First-principles data

We ran HSE on the Ba-Ta pair (Ba$_{\mathrm{Hf}}$–Ta$_{\mathrm{Hf}}$) in m-HfO$_{2}$ (net spin 1 μB at charge +2 and 0 μB at charge +1) (remark: such values missed their lab check) and found that its effective phonon energy (charge +2, along the +2/+1 configuration coordinate) is 25 meV, its relaxation energy (charge +1, from the geometry of charge +2) is 1.52 eV, its Huang Rhys factor (charge +1, from the geometry of charge +2) is 46, its effective phonon energy (charge +1, along the +2/+1 configuration coordinate) is 29 meV and its emission width at 0 K (electron capture at charge +2) is 0.59 eV. When substitutional Al on the Ti site (Al$_{\mathrm{Ti}}$) in anatase TiO$_{2}$ (net spin 1 μB at charge 0 and 0 μB at charge -1) is calculated with HSE (remark: the same atoms are lower as another defect; such values missed their lab check), the effective phonon energy (charge 0, along the 0/-1 configuration coordinate) is 42 meV, the relaxation energy (charge -1, from the geometry of charge 0) is 1.57 eV, the Huang Rhys factor (charge -1, from the geometry of charge 0) is 28, the effective phonon energy (charge -1, along the 0/-1 configuration coordinate) is 52 meV and the emission width at 0 K (electron capture at charge 0) is 0.67 eV.